DFT results

1. baddeleyite-type hafnium oxide, Ru_Hf center, charge +2, spin 1, about C1 symmetry, nucleus: O with 1 Ru at 1.91 Å and 2 Hf at 2.19 Å, 1.91 Å from the atom with the most spin: r2SCAN on HSE06 geometries quadrupole coupling eQVzz/h of ¹⁷O -6.14 MHz, net spin on the atom (in its Voronoi cell) 0.218 electrons
2. the gas-phase reaction AlCl2(OMe) → AlCl(OMe) + Cl: a collision-limit estimate on ωB97M-V//PBE0-D3(BJ) (remark: not checked against measurements) log10 of an upper bound on the high-pressure rate constant in s⁻¹ (200 °C) -38.0, log10 of an upper bound on the high-pressure rate constant in s⁻¹ (300 °C) -28.4, log10 of an upper bound on the high-pressure rate constant in s⁻¹ (400 °C) -21.7
3. the gas-phase ligand exchange ScBr3 + Al(CH3)2Cl → ScBr2Cl + Al(CH3)2Br: collision-limit rate theory on ωB97M-V//ωB97X-D3(BJ) (remark: not checked against measurements; no saddle was found, and the real rate may be far lower; the pair may be trapped as a complex) log10 of an upper bound on the reaction probability per collision (100 °C, high-pressure limit) -0.2, log10 of an upper bound on the reaction probability per collision (200 °C, high-pressure limit) -0.1, log10 of an upper bound on the reaction probability per collision (300 °C, high-pressure limit) -0.1, log10 of an upper bound on the reaction probability per collision (400 °C, high-pressure limit) -0.1
4. Ni2Si in Pnma, interstitial P: PBEsol + defect scattering theory (remark: not checked against measurements; may not be converged with the cell's size; a host atom left its site as it relaxed) residual resistivity in the dilute limit (averaged over directions) 32.6 μΩ cm per at.%
5. β-silicon nitride, Zn_Si center, charge -1, spin 1/2, about Cs symmetry, nucleus: N with 3 Si at 1.73 to 1.77 Å, 2.85 Å from the atom with the most spin, mean of 2 alike: HSE06 net p spin on the atom (in its PAW sphere) 0.052 electrons
6. 4H-SiC (P63mc) with Bi on 2.78% of the C sites (1.3×10²¹ cm⁻³), periodic array of neutral dopants, site beside 4 Si (hexagonal), at the undoped r2SCAN lattice, site symmetry 3m, no spin-orbit coupling: LAK on r2SCAN geometries (remark: not checked against measurements; another form is close in energy, and other methods may prefer it; its carriers are neither clearly free nor bound; the valence band edge is ill-defined) calculated mean energy of the minority-spin Bi p level in the gap (above the valence band edge) 0.37 eV, calculated bottom of the minority-spin Bi p level in the gap (above the valence band edge) -0.30 eV, calculated top of the minority-spin Bi p level in the gap (above the valence band edge) 1.03 eV, filling of the minority-spin Bi p level in the gap 100 %, share on Bi of the minority-spin Bi p level in the gap 31 %
7. gas-phase reaction SiMe3(NH2) → SiMe2(NH2) + Me: a collision-limit estimate on CCSD(T)//PBE0-D3(BJ) (remark: not checked against measurements) log10 of an upper bound on the high-pressure rate constant in s⁻¹ (200 °C) -23.5, log10 of an upper bound on the high-pressure rate constant in s⁻¹ (300 °C) -16.2, log10 of an upper bound on the high-pressure rate constant in s⁻¹ (400 °C) -11.1
8. dried amorphous SiO2, with strained, exposed Si and 1.4 free OH per nm², reaction BCl3 → BCl2* + Cl* (opening one of the surface's Si-O bonds), 1.45 nm² cell: HSE06-D3(BJ)//r2SCAN+rVV10 (remark: r2SCAN+rVV10 missed its lab check on barriers; one patch of a glass that a learned potential made; the slab has a lower form) activation barrier (from the adsorbed state) 0.34 eV, transition-state energy (relative to the separated reactants) -0.32 eV
9. N-doped amorphous Ga-Zn-O (one N_O, Ga:Zn = 5:1), at an O site originally bonded to Ga at 1.84 Å, Ga at 1.92 Å, Ga at 1.96 Å: DD-PBE0 (remark: a learned potential made the glass; not checked against measurements, and a related check on crystals missed; a single hole may be bound too weakly; one site in one model) effective correlation energy U 0.70 eV
10. Ga vacancy with added H near the interface of amorphous Al2O3 on amorphous InGaZnO4, 2.2 Å into the amorphous InGaZnO4 from interface 1: r²SCAN (remark: one site in one model; an unsure charge correction; the passivant doesn't stay bonded at the defect; includes a wider rearrangement of the stack; not checked against measurements) passivation reaction energy (negative if exothermic) exchanging atoms with H2 molecules (Fermi level at mid-gap of amorphous InGaZnO4) -2.13 eV
11. H2SO5-induced oxidation in water of the Ge–Si linkage in a GeH2(SiH3)–SiH3 cluster representing SiGe, 3 further explicit waters, etchant at 1 mol/L, its parts already together, one-step oxidation: ωB97M-V/SMD//B3LYP-D4 (remark: this method missed its lab check) Gibbs energy of the reactant complex relative to the separated reactants (25 °C) 30.4 kJ/mol, Gibbs energy of the transition state relative to the separated reactants (Ge-O forms, Si-O forms, Ge-Si breaks, O-O breaks and 2 H transfers, 25 °C) 130.4 kJ/mol, Gibbs energy of the product complex relative to the separated reactants (25 °C) -418.9 kJ/mol
12. monolayer MoS2, with one top S in 16 missing, etch step HCl(g) → Cl (on 1 Mo) + H (on 2 Mo) (HCl splitting its H-Cl bond, starting over Mo and S), 1.40 nm² cell: transition-state theory on r2SCAN+rVV10 (remark: not checked against measurements) log10 of the rate of crossing the barrier in s⁻¹ (from the gas at 1 Torr, per free site, 25 °C) -3.7, log10 of the rate of crossing the barrier in s⁻¹ (from the gas at 1 Torr, per free site, 250 °C) -0.9, log10 of the rate of crossing the barrier in s⁻¹ (from the gas at 1 Torr, per free site, 600 °C) 0.8, log10 of the rate constant of crossing the barrier in s⁻¹ (from the adsorbed state, 25 °C) 1.6, log10 of the rate constant of crossing the barrier in s⁻¹ (from the adsorbed state, 250 °C) 5.9
13. lithium tantalate in #161, LiNbO3-type structure, in uniaxial strain normal to (0001), lateral lattice held: PBEsol true tensile stress (at 1.2% tensile strain) 3.22 GPa, true tensile stress (at 3% tensile strain) 7.78 GPa, true tensile stress (at 6% tensile strain) 14.5 GPa, true tensile stress (at 9% tensile strain) 20.2 GPa
14. wurtzite ZnO in P63mc, S on O's site, neutral, 1e20 defects/cm³: r2SCAN + T-matrix and Boltzmann transport (remark: this method missed its lab check) lattice thermal conductivity at 300 K (perpendicular to c) 37.9 W/(m K), lattice thermal conductivity at 300 K (along c) 42.2 W/(m K)
15. amorphous indium gallium zinc oxide with an atomic ratio of In:Ga:Zn = 4:1:1, O atom (bonded to 2 In and 2 Zn at 1.89 to 2.15 Å), defect-free, quenched sample 3: r2SCAN with semicore states (remark: such values missed their lab check; a learned potential made the glass) quadrupole coupling C_Q of ¹⁷O 2.86 MHz
16. cleavage of the Ge–H bond in the germanium cluster model GeH2(GeH3)–H by HF in aqueous solution, 3 further explicit waters, etchant at 1 mol/L, direct path with no adduct: ωB97M-V/SMD//B3LYP-D4 (remark: this method missed its lab check; ωB97M-V's barriers for Ge and SiGe are far above those from measured etch rates) gas-phase electronic part of the Gibbs energy barrier at 25 °C 132.6 kJ/mol, continuum solvation part of the Gibbs energy barrier at 25 °C -32.8 kJ/mol, zero-point part of the Gibbs energy barrier at 25 °C -2.6 kJ/mol, thermal enthalpy part of the Gibbs energy barrier at 25 °C 0.3 kJ/mol, entropic (-TΔS) part of the Gibbs energy barrier at 25 °C 47.7 kJ/mol